{"formula": "La2PtPd2", "sg": "Immm", "xc": "rev-vdW-DF2", "D(E) averaged from about 0.2 eV below to about 0.2 eV above EF [states/eV per atom]": 0.561}